Simulation summary

At the r2SCAN0 level, BaBi2O6 (C2/c) shows a calculated smallest direct gap of 3.385 eV. Experiment gives BaBi2O6 (P-31m) an optical gap of 2.6 eV (diffuse reflectance).
According to DD-r2SCANH, C₈H₇BrO₂ (P1̄) has a calculated smallest direct gap of 5.091 eV.